DFT results

Formula  Symmetry  Theory  Remark  Result
Ta2NiS5  Cmcm  HSE06 + spin-orbit coupling  -  number density of carriers of each sign without doping at room temperature 8.3e+15 cm^-3; number density of carriers of each sign without doping at 600 K 2e+18 cm^-3; number density of carriers of each sign without doping at 900 K 1.5e+19 cm^-3
RhAsS4  C2/m, monoclinic  HSE06 + spin-orbit coupling  -  number density of carriers of each sign without doping at 900 K 5e+16 cm^-3
MgAgAs-type ErPtSb  -  r2SCAN + spin-orbit coupling  The undoped crystal's own electrons and holes change the coefficient by 10 μV/K or more up to 10¹⁸ per cm³ at 300 K, up to 10¹⁹ at 600 K and up to 10¹⁹ at 900 K, and the second set's often at heavier doping and lower temperature too. Those values hang on the gap, and on giving electrons and holes the same relaxation time. In the DFT code and without spin-orbit coupling, HSE06 gives these bands a gap of 0.67 eV  number density of carriers of each sign without doping at room temperature 8.9e+16 cm^-3; number density of carriers of each sign without doping at 600 K 1.2e+18 cm^-3; number density of carriers of each sign without doping at 900 K 7.3e+18 cm^-3
YCuMgTe3  P21/m  HSE06 + spin-orbit coupling  -  number density of carriers of each sign without doping at 600 K 5.9e+15 cm^-3; number density of carriers of each sign without doping at 900 K 2.1e+17 cm^-3
Zn2TiO4 (zinc orthotitanate)  Imma, orthorhombic  r2SCAN + spin-orbit coupling  -  number density of carriers of each sign without doping at 900 K 2e+15 cm^-3
Ba3Te2Se  P-3m1, trigonal  r2SCAN + spin-orbit coupling  -  number density of carriers of each sign without doping at 900 K 1.8e+15 cm^-3
MoSi2-type OsAl2  -  HSE06 + spin-orbit coupling  -  number density of carriers of each sign without doping at 600 K 3.4e+15 cm^-3; number density of carriers of each sign without doping at 900 K 2.1e+17 cm^-3
half-Heusler ScPtBi  -  r2SCAN + spin-orbit coupling  The undoped crystal's own electrons and holes change the coefficient by 10 μV/K or more up to 10¹⁹ per cm³ at 300 K, up to 10²⁰ at 600 K and up to 10²⁰ at 900 K, and the second set's often at heavier doping and lower temperature too. Those values, of which some even have their sign reversed, hang on the gap, and on giving electrons and holes the same relaxation time. HSE06 gives these bands no gap  number density of carriers of each sign without doping at room temperature 5.9e+18 cm^-3; number density of carriers of each sign without doping at 600 K 1.9e+19 cm^-3; number density of carriers of each sign without doping at 900 K 4.2e+19 cm^-3